First-principles data

cubic In3S3Se [No. 217] was studied in r²SCAN, where its shear modulus of elasticity equals 28 GPa and its modulus of elasticity in tension equals 72 GPa.

triclinic As7F48N8O16Pd [No. 2] was studied in r2SCAN+rVV10, where its shear modulus of elasticity equals 12 GPa and its modulus of elasticity in tension equals 30 GPa.

Within the study of a defect (r2SCAN, against HSE06's band edges), the cobalt interstitial in monoclinic barium yttrium oxide Ba2Y2O5 [No. 12] is found to have a defect formation energy (DFE) with EF at the center of the band gap, under defect-favoring growth conditions of 2.11 eV and an interstitial formation energy at mid-gap (elemental reference) of 2.11 eV.

Within r2SCAN+rVV10, a (1 1 0)-oriented tetragonal CuGeInS4 surface [No. 82] (remark: about 0.5 eV more on a face of like energy; a learned potential puts a cut that couldn't be used 0.10 J/m² lower) is found to have an ionization potential (semilocal DFT) of 5.66 eV and a χ (semilocal DFT) of 3.99 eV.